Simulation summary

Within HSE06 on r2SCAN geometries, an O atom (bonded to 1 In, 1 Ga and 1 Zn; 3.12 Å from the defect) at an O vacancy (charge +2; the missing O was bonded to 3 In and 1 Ga; nearest metals In at 2.1 Å, Ga at 2.3 Å, In at 2.5 Å, In at 3.0 Å and Ga at 3.3 Å) in amorphous InGaZnO4 (remark: such values missed their lab check; a learned potential made the glass; includes a lasting rearrangement of the glass) is found to have a quadrupole coupling C_Q of ¹⁷O of 5.66 MHz.